Calculated properties

[HSE] Cs2Ni(NO3)4 in #2, (010) surface, O (out of 3 O) termination above N, 2 O (out of 3 O) and O, from the bulk band edges: ionization potential (IP) = 7.81 eV
[HSE] Mg3ZnO4 in Cmmm, interstitial O: (+1/0) defect level above the top of the valence band = 0.39 eV, (+1/0) defect level below the bottom of the conduction band = 4.90 eV, (0/-2) defect level above the top of the valence band = 4.41 eV, (0/-2) defect level below the bottom of the conduction band = 0.88 eV
[HSE] hafnium(IV) oxide in #29, Mg_Hf–F_O pair (remark: the host may rearrange around F_O–Mg_Hf(+2); a lower state of F_O–Mg_Hf(+2) may be missing; the host may rearrange around F_O–Mg_Hf(+1)): (+2/+1) defect level above the top of the valence band = 0.52 eV, (+2/+1) defect level below the bottom of the conduction band = 5.56 eV
[r2SCAN with HSE06 band edges] Al2GeSe in #122, N_Ge: zero-phonon line energy E_ZPL for capture of a hole by the defect with charge -1 = 0.94 eV, Franck–Condon shift for hole capture at charge -1 = 0.43 eV, avg. phonon energy (h⁺ capture at q = -1) = 24 meV, ΔEb (classical, nonradiative hole capture, q = -1) = 0.15 eV, PL band maximum ħω_max for radiative capture of a VBM hole in charge state -1 = 0.51 eV, 300 K emission peak width (FWHM) for capture of a VBM hole by the -1 charge state = 0.36 eV
[r²SCAN] Pd5As in #12, (11-1) surface, 2 Pd termination above Pd and, on the other side, Pd termination above Pd and Pd: average surface formation energy = 1.50 J/m², average isotropic surface stress (positive = tensile) = 1.6 N/m
[r2SCAN+U+rVV10] Rb3Mn2Cl7 in #139, (112) surface, half a layer of Cl termination above Cl, Rb, half a layer of Cl and Mn: surface energy = 0.38 J/m²
[r2SCAN+rVV10] UH8C14O6 in #12, (100) surface, O termination above 4 H: cleavage energy per unit area = 14.3 meV/Å², direction-averaged surface stress (tensile positive) = 0.0 N/m
[r²SCAN] La3FeAl3Ge2 in P-62m, (0001) surface, ending in Al3Ge2 over La3Fe and, on the other side, ending in La3Fe over Al3Ge2: average surface formation energy = 1.59 J/m², average isotropic surface stress (positive = tensile) = 1.2 N/m